Calculated properties

* SrSnTi2O6 (space group Amm2): SCAN mean electron mass 0.90 electron masses